- cubic TiC in Fm-3m, point defect Ge_Ti, element-rich limits at μi = μi(pure element) or where a vacancy formation energy reaches zero, other compounds neglected: r2SCAN (remark: not checked against measurements) Ge impurity formation energy in the Ti-rich limit, referenced to bulk Ge 4.99 eV, Ge impurity formation energy in the C-rich limit, referenced to bulk Ge 4.19 eV
- cubic ZrC in Fm-3m, point defect Re_Zr: PBEsol on r2SCAN geometries (remark: not checked against measurements) Re impurity formation energy, referenced to bulk Re and bulk Zr 2.94 eV
- single interstitial Ag atom in a-AlN, net charge +1, Fermi energy at midgap, cell average over ground-state sites: HSE06 on r2SCAN geometries (remark: not checked against measurements; a learned potential made the glass; the glass settled further in some cells) solution energy relative to an isolated Ag atom -0.61 eV
- orthorhombic ZrSi2 in Cmcm, point defect Be_Si, lowest-energy inequivalent site, rich limits bounded by the elemental phases or spontaneous vacancy formation, competing compounds not considered: RPBE on r2SCAN geometries (remark: not checked against measurements) Be impurity formation energy in the Zr-rich limit, referenced to bulk Be -0.83 eV, Be impurity formation energy in the Si-rich limit, referenced to bulk Be 0.00 eV
- cubic AlSc in Pm-3m, point defect Si_Sc: RPBE on r2SCAN geometries (remark: not checked against measurements; may not be converged with the cell's size) Si impurity formation energy, referenced to bulk Si and bulk Sc 1.29 eV
- Nb2N in P-31m, La on Nb's site: RPBE on r2SCAN geometries (remark: not checked against measurements) La impurity formation energy, referenced to bulk La and bulk Nb 2.61 eV
- an extra Co atom in organosilicate glass (SiCOH) with one methyl group to three Si, charge 0, mean over cells' lowest sites: HSE06 on r2SCAN geometries (remark: not checked against measurements; the glass is a bond-switching model) solution energy relative to an isolated Co atom -0.56 eV
- hexagonal AlTi2N in P63/mmc, point defect Nb_Ti: RPBE on r2SCAN geometries (remark: not checked against measurements) Nb impurity formation energy, referenced to bulk Nb and bulk Ti 0.78 eV